First-principles data

Calculations on the Nb5N6(10-12) (P6_3/mcm)/SiO2(100) (P4_12_12) interface with r2SCAN+rVV10 yield a minimum interfacial distance of 1.68 Å.